Simulation summary

- hexagonal La2O3, missing O atom, charge -2, spin 1, on the O site with 4 La at a mean 2.39 Å, about C3v symmetry: DD-PBE0 on HSE06 geometries total net spin on lanthanum atoms 1.19 electrons, total net spin on oxygen atoms 0.81 electrons